DFT results

crystal; symmetry; theory; lowest optical phonon at the zone centre (negative if imaginary) [cm⁻¹]
monoclinic Al6MoTi4W; C2/m; HSE06; 114.1